{"formula": "Ag5BiF8", "sg": "C2/m, monoclinic", "xc": "GGA-PBEsol", "wavenumber of the lowest-lying optical phonon at the Brillouin zone centre (negative if imaginary) [cm-1]": -31.44, "ε∞ (isotropic average)": 3.854, "mean long-wavelength refractive index": 1.963}
{"formula": "BiCuSeO", "sg": "P4/nmm, tetragonal", "case": "-1.5% biaxial strain parallel to (001)", "observed": "BiCuSeO (P4/nmm): thermal conductivity = 0.9 W/(m K) (298 K, undoped, total), thermal conductivity = 0.52 W/(m K) (298 K, lattice part, undoped); BiCuSeO (ZrCuSiAs type, P4/nmm): thermal conductivity = 0.6 W/(m K) (298 K, undoped)", "xc": "GGA-PBEsol", "wavenumber of the lowest-lying optical phonon at the Brillouin zone centre (negative if imaginary) [cm-1]": 57.34, "mean phonon thermal conductivity κph at a temperature of 300 K [W/(m·K)]": 2.243, "in-plane (⊥ c) lattice thermal conductivity at room temperature [W/(m·K)]": 2.815, "lattice thermal conductivity in the c direction at room temperature [W/(m·K)]": 1.098, "orientation-averaged phonon thermal conductivity at room temperature for isotopically pure material [W/(m·K)]": 2.246}